{"formula": "first transition state in the aqueous cleavage of the Si-O bond of Si(OH)-O at a corner of the cage Si4O6, whose other corners bear H (a cluster model of SiO2) by HF with H3O⁺", "case": "3 further explicit waters, etchant at 1 mol/L, its parts already together, associative path; at this point: Si-F forms and H transfer", "xc": "ωB97M-V/SMD//B3LYP-D4", "Si-O WBO (bond to leaving group)": 0.66, "q_IAO(central Si) [e]": 1.90, "partial charge on the leaving oxygen from intrinsic atomic orbital analysis [e]": -1.01, "WBI(Si–F, forming)": 0.20}
{"formula": "NbPSe", "sg": "No. 71", "case": "r2SCAN structure, axes a < b < c", "xc": "LAK", "ballistic conductance per unit area across the (111) plane [×10¹⁵ S/m²]": 0.320}
{"formula": "O vacancy with two H inside, in non-crystalline Ga2O3", "case": "mean over sites", "xc": "r²SCAN", "remark": "a learned potential made the glass; not checked against measurements; the RPA puts such levels lower in energy", "(+2/0) level's depth below the conduction band minimum [eV]": -0.03, "thermodynamic transition level ε(+2/0) measured downwards from the CBM, after any downhill hop in each charge state [eV]": 0.07}
{"formula": "3C-SiC", "sg": "No. 216", "case": "point defect Na_Si, neutral, 3 unpaired electrons, 1e20 defects/cm³", "xc": "HSE06 (partly with r2SCAN force constants) + T-matrix and Boltzmann transport", "remark": "the same calculation in r2SCAN missed its lab check; leaves out scattering by the defect's spin or reorientation; may not be converged in the phonon mesh; the change in the bonds probably reaches beyond the atoms calculated; from a small supercell, whose images affect the defect strongly", "phonon heat conductivity at a temperature of 200 K [W m-1 K-1]": 316, "phonon heat conductivity at a temperature of 400 K [W m-1 K-1]": 177, "phonon heat conductivity at a temperature of 600 K [W m-1 K-1]": 128}
{"formula": "organosilicate glass (SiCOH) with CH3/Si = 1 (Si22C22O33H66 model)", "case": "one Ne atom", "xc": "r2SCAN on r2SCAN+rVV10 geometries", "remark": "not checked against measurements; the glass is a bond-switching model; in some cells the gas only turns or shifts at the saddle, or what the saddle joins is unconfirmed, or the barrier is only a lower bound for its path, or one of the path's saddles is unconfirmed, so the barrier may be too low", "median activation energy of permeability for 5 model cells (peak of the lowest-barrier path across the glass, gas-phase reference) [eV]": 0.21, "median diffusion barrier over 5 cells (highest point on the lowest-barrier path through the glass, relative to the lowest-energy site) [eV]": 0.26}
{"formula": "Al3Nb", "sg": "No. 139", "case": "single Nb self-diffusion hop by the vacancy mechanism, 3.83 Å jump with fractional vector -1, 0, 0, D022 structure", "xc": "r2SCAN + a wind-force scattering model", "remark": "this method missed its lab check; the scattering model may not suit this case; may be far off, as the crystal has few carriers; another atom leaves its site on the way; its sign is often wrong in transition metals", "wind effective charge–resistivity product K for current along the hop direction (negative if the atom is pushed with the electrons) [μΩ-cm]": -354}
{"formula": "reaction CH3C(CH2)O* + O* → CH3C(CH)O* + OH* on the Ru(0001) surface", "xc": "harmonic transition-state theory on RPBE//rev-vdW-DF2", "base-10 logarithm of the per-site forward rate constant in s⁻¹ at 200 °C and unit coverages": 3.1, "base-10 logarithm of the per-site forward rate constant in s⁻¹ at 300 °C and unit coverages": 5.0, "base-10 logarithm of the per-site forward rate constant in s⁻¹ at 400 °C and unit coverages": 6.4, "log10(k_rev/s⁻¹) at 300 °C, per site at unit coverages": 5.0}
{"formula": "PtSi thermal ALD (PtCl2(CO)2 → SiH4 pulse sequence) on PtSi(011) (Si-terminated, b < a < c)", "case": "doses: 10 Pa for 2 s then 100 Pa for 10 s, with 5 s purges", "xc": "a mean-field microkinetic model on optB88-vdW//rev-vdW-DF2 (worse than guessing on published processes)", "remark": "this model missed its lab check; growth from the precursor alone may be false; the model has no sink for the precursor's carbon, so any that stays limits growth; some by-products' volatility is assumed; saturation is unsure, as dense layers rebuild the surface; no growth of PtSi, with solid C favoured; that may be false, as this functional puts deposition too far uphill", "net per-cycle Pt growth at 100 °C [atoms/nm²]": 0.00, "net per-cycle Si growth at 100 °C [atoms/nm²]": 0.00}
{"formula": "Cl-covered Mo(110) (0.9 Cl atoms per nm² on the terrace)", "case": "etch step *MoCl2 + *Cl → MoCl3(g) (the Mo is an adatom, and takes Cl from the terrace), 1.12 nm² cell", "xc": "r2SCAN+rVV10", "remark": "not checked against measurements; other bonds change too; the open-shell product is less sure", "ΔE_rxn (to separated products) [eV]": 6.01, "product desorption energy [eV]": 5.36, "desorption energy of the gaseous product from its lowest adsorbed form found [eV]": 5.28}
{"formula": "a-InGaO (In:Ga = 3:1)", "case": "In atom (bonded to 6 O; 3.54 Å from the defect) at interstitial H (charge -1; as H on metal; nearest metals In at 1.8 Å, In at 2.2 Å, In at 2.5 Å, In at 3.0 Å and In at 3.1 Å)", "xc": "LAK on r2SCAN geometries", "remark": "such values missed their lab check, which had only other elements; a learned potential made the glass; usually not the lowest form at this charge; the sign means little, as η is near 1", "nuclear quadrupole interaction constant C_Q(¹¹⁵In) [MHz]": -224}
{"formula": "surface-bound SiH2OCH3 on silicon-terminated TaSi2(10-12)", "xc": "r2SCAN+rVV10//rev-vdW-DF2", "remark": "the same calculation in rev-vdW-DF2 missed its lab check; the surface itself rearranges", "formation energy (gas-phase reference states: CH4, H2O, SiH4, H2) [eV]": -0.86}
{"formula": "t-ZrO2 (100) slab in vacuum (P42/nmc, 8 cation layers)", "case": "indexed on a 3.6 × 3.6 × 5.2 Å cell, with 1 HCl taken up on each face per 37 Å² cell", "xc": "r2SCAN+rVV10", "remark": "not checked against measurements", "surface stress along the 5.20 Å cell edge (tensile positive) [N/m]": -1.14, "surface stress component perpendicular to the 5.20 Å axis (positive in tension) [N/m]": 2.20, "magnitude of the shear component of the surface stress along the 5.20 Å axis [N/m]": 0.04}
{"formula": "amorphous Ta2O5 with 4.7 OH per nm²", "case": "reaction C3H9OSi* + H* → C3H10OSi at a full inhibitor layer of (dimethylamino)trimethylsilane (bound by SiMe3(NMe2) + H* → SiC3H9* + C2H7N; 3.9 per nm²), 1.27 nm² cell", "xc": "transition-state theory on HSE06-D3(BJ)//r2SCAN+rVV10", "remark": "r2SCAN+rVV10 missed its lab check on layers' densities and losses; one patch of a glass that a learned potential made; the slab has a lower form", "Arrhenius activation energy for the forward reaction (250 °C) [eV]": 1.17, "log10 of the forward rate constant in s⁻¹ at 250 °C": 1.5, "log10(k_rev/s⁻¹) at 250 °C": 7.4, "E_a,des of the gaseous product at 250 °C (Arrhenius) [eV]": 0.80, "log10 of the desorption rate constant of the gaseous product in s⁻¹ at 250 °C": 11.7}
{"formula": "monoclinic HfO2", "case": "point defect In_Hf, charge +1, spin 1, about C1 symmetry, nucleus: In with 7 O at 2.08 to 2.50 Å, part of the defect, 2.21 Å from the atom with the most spin", "xc": "r2SCAN on HSE06 geometries", "remark": "a lower, rearranged state exists", "atomic spin population (Voronoi partitioning) [electrons]": -0.003}
{"formula": "OH adsorbed on amorphous SiO2 with 2.1 OSiMe3 and 2.1 OH per nm²", "case": "coverage 0.69 per nm², intact", "xc": "rev-vdW-DF2//r2SCAN+rVV10", "remark": "not checked against measurements; distant slab atoms move, so it may depend on the cell's size; one small patch, and a learned potential made the glass; the surface is metastable, as it has a lower form", "adsorption energy E_ads (negative = exothermic) [eV]": -0.81}
{"formula": "outward diffusion of O at the Ni-terminated δ-Ni2Si(100) surface", "case": "axes b < a < c, the most weakly bound atom of an adsorbed layer of 5.7 O atoms/nm² (3 per cell), with the others left on the surface, from its most stable site 2.15 to 4.3 Å deep to that up to 2.15 Å deep", "xc": "r2SCAN+rVV10 + harmonic transition-state theory on rescaled rev-vdW-DF2 geometries and vibrations", "remark": "not checked against measurements; a whole plane shifted sideways, so it may depend on the slab's size", "log₁₀[k(200 °C)/s⁻¹]": -1.2, "log₁₀[k(300 °C)/s⁻¹]": 1.2, "log₁₀[k(400 °C)/s⁻¹]": 2.8}
{"formula": "pristine Ir(111)", "case": "surface Ir atom (bonded to 9 Ir, and to Al of the adsorbate; level with the adsorbate-free surface's top heavy atom; one of 2 alike) beside reacted AlHMe2 (split into CH3Al (on Ir), H (on Ir) and CH3 (on Ir)), coverage 0.98 per nm²", "xc": "r2SCAN on r2SCAN+rVV10 geometries", "remark": "other products may be lower", "net Bader charge of the iridium atom in the ground state [e]": -0.49, "Bader charge on core-ionised Ir, counting the hole's positive charge [e]": -0.59}
{"formula": "the gas-phase dissociative electron attachment e⁻ + SnMeI3 → SnI3 + CH3⁻", "xc": "B2GP-PLYP-D3(BJ)//ωB97X-D3(BJ)", "remark": "not checked against measurements", "thermodynamic threshold (T = 0 K) [eV]": 2.59}
{"formula": "a-WO3 surface (4.1 OH nm⁻²) representing the native oxide of tungsten", "case": "reaction Ru(dmbd)(CO)3 → Ru(dmbd)(CO)2* + CO (Ru(dmbd)(CO)3 = tricarbonyl(2,3-dimethylbutadiene)ruthenium), 1.46 nm² cell", "xc": "rev-vdW-DF2//r2SCAN+rVV10", "remark": "not checked against measurements; one patch of a glass that a learned potential made", "reaction energy with the products still adsorbed, referenced to the separated reactants [eV]": 0.87, "overall reaction energy, separated reactants to separated products [eV]": 0.95, "desorption energy of the gaseous by-product [eV]": 0.08}
{"formula": "bare NiAl (110) substrate", "case": "Cl atom (bonded to Al, and to Al of the surface; one of 2 alike) of intact adsorbed AlMeCl2, coverage 1.08 per nm²", "xc": "PBEsol ΔSCF on r2SCAN+rVV10 geometries", "remark": "its lab check passed, but had no case like this", "Cl 2p3/2 core-level binding energy (CLBE, Fermi-level reference, aligned to one measured peak) [eV]": 198.91}
{"formula": "gas-phase reaction Ga(OtBu) → Ga + OtBu", "xc": "CCSD(T)//PBE0-D3(BJ)", "remark": "not checked against measurements", "bond dissociation enthalpy at 298 K [kJ mol⁻¹]": 409.6}
{"formula": "hydrogenated amorphous SiC with 42 atomic percent hydrogen (simulated as Si40C44H60)", "case": "one NO molecule, at one cell's bottleneck, in a ring of 9 Si and 9 C atoms, centred 1.84 Å from the nearest atom of the undisturbed glass, closest contact N to H 1.84 Å, at the transition state", "xc": "r2SCAN+rVV10", "remark": "the glass is a bond-switching model; the search can miss sites where the gas takes an electron or reacts; for the intact gas, which may also react with the glass", "maximum guest harmonic frequency in the frozen-host approximation [cm⁻¹]": 1800, "harmonic vibrational frequency of the guest's 2nd highest mode with the glass atoms frozen [cm⁻¹]": 390, "guest harm. vib. freq. (3rd highest, glass fixed) [cm⁻¹]": 290, "guest harm. vib. freq. (4th highest, glass fixed) [cm⁻¹]": 180, "guest harm. vib. freq. (5th highest, glass fixed) [cm⁻¹]": 170}
{"formula": "Sn + Ba system (two neutral atoms in free space)", "case": "lowest electronic state found, relative to the separate atoms", "xc": "scalar-relativistic CCSD(T)", "remark": "not checked against measurements", "interaction potential at an internuclear distance of 0.45 Å [eV]": 5024.5, "interaction potential at an internuclear distance of 0.5 Å [eV]": 3703.9, "interaction potential at an internuclear distance of 0.6 Å [eV]": 2062.1, "interaction potential at an internuclear distance of 0.7 Å [eV]": 1228.7, "interaction potential at an internuclear distance of 0.8 Å [eV]": 780.6, "interaction potential at an internuclear distance of 0.9 Å [eV]": 497.6}
{"formula": "dissociation of adsorbed SiBrCl3 into SiCl3* and Br* on Si-terminated NbSi2(10-12)", "xc": "r2SCAN+rVV10//rev-vdW-DF2", "remark": "not checked against measurements", "ΔE_r (each adsorbed species calculated separately) [eV]": -1.26}
{"formula": "a-InGaO (In:Ga = 1:1)", "case": "Ga atom (neighbours O at 1.85, 1.85, 1.93 and 1.96 Å; nearest metal In at 3.05 Å; 1.97 Å from the defect) at an O vacancy holding one H (charge 0; as H on metal; the missing O was bonded to 1 In and 2 Ga; nearest metals In at 1.6 Å, Ga at 2.0 Å, Ga at 2.7 Å, Ga at 3.5 Å and In at 3.7 Å)", "xc": "HSE06 on r2SCAN geometries", "remark": "a learned potential made the glass; this form is never the stable one in HSE06", "local s spin magnetization inside the PAW sphere [electrons]": 0.007, "n_p↑ − n_p↓ within the atomic PAW sphere [electrons]": 0.021, "l = 2 spin population in the atom's PAW augmentation sphere [electrons]": 0.012}
{"formula": "InGaZnO4 (R3m) doped with tin to 7.7×10²⁰ atoms/cm³ (6.25% of the indium sites)", "case": "crystal with Ga and Zn in separate layers, periodic array of neutral dopants, at the undoped r2SCAN lattice, no spin-orbit coupling", "xc": "TASK on r2SCAN geometries", "remark": "not checked against measurements", "cell volume times rms matrix element of the dopant potential between conduction states separated by 0.60 Å⁻¹ and lying 1.09 eV from the band edge [eV Å³]": 67}
{"formula": "an O vacancy near the interface of amorphous ZrO2 on amorphous Al2O3", "case": "1.8 Å into the amorphous ZrO2 from interface 1, at a site bonded to 4 Zr", "xc": "HSE06", "remark": "one site in one model; shallow levels aren't counted; a lower structure may be missing", "most stable defect charge state with the Fermi energy at the amorphous ZrO2 valence-band edge [e]": 2, "stable charge state at the CBM of amorphous ZrO2 [e]": 0.00}
{"formula": "bare θ-TaN(0001), ending in Ta", "case": "etch step HCl(g) → Cl (on 3 Ta) + H (on 3 Ta) (HCl breaking its H-Cl bond), 0.89 nm² cell", "xc": "r2SCAN+rVV10", "remark": "not checked against measurements; its electronic state is in doubt; the surface is metastable, as it has a lower form", "ΔE_rxn (separated reactants → product) [eV]": -4.38}
{"formula": "gas-phase oxidative addition MoCp2 + CH3OH → MoH(CH3O)Cp2", "xc": "ωB97M-V//ωB97X-D3(BJ)", "remark": "this method missed its lab check on activation energies", "Δ‡H at 298 K (triplet PES, referenced to separated reactants) [kJ mol⁻¹]": 140.4}
{"formula": "O interstitial in a TiN(001)-electroded amorphous ZrO2 stack with 5.2 extra O atoms per nm² of area", "case": "1.7 Å from the electrode's outer plane at interface 2, 8.6×10¹³ per cm²", "xc": "HSE06", "remark": "one site in one model; includes a wider rearrangement of the stack; only its sign was checked against measurements", "shift of the metal/oxide barrier for electrons (positive toward higher effective work function) [eV]": 0.17}
{"formula": "fcc Rh", "case": "V_Rh-mediated Si_Rh diffusion, path: the lowest for long-range travel", "xc": "r²SCAN", "remark": "the same calculation in PBEsol missed its lab check", "lowest eigenvalue of the saddle-point elastic dipole tensor relative to the orientation-averaged ground state (positive for lattice expansion) [eV]": 0.1, "middle principal value of the elastic dipole difference between the transition state and the orientational average of the ground state, positive for expansion [eV]": 3.2, "highest principal value of the activation elastic dipole tensor (saddle point minus orientation-averaged ground state, positive for expansion) [eV]": 10.7}
{"formula": "aqueous Si-N scission with HF2⁻ as the etching species (Si(CH3)(NH2)2-NHSiH3 cluster for SiCN)", "case": "3 further explicit waters, etchant at 1 mol/L, associative path", "xc": "PBE0-D3(BJ)/SMD//B3LYP-D4", "remark": "this method missed its lab check; in ωB97M-V/SMD it lies below a neighboring minimum, so is no barrier from that side", "ΔG‡ of TS2 (2 H transfers) measured from the separated reactants at 25 °C [kJ mol⁻¹]": 46.5, "Gibbs energy ΔG of transition state 3 (hydrogen transfer step) with respect to infinitely separated reactants at 25 °C [kJ mol⁻¹]": 44.7}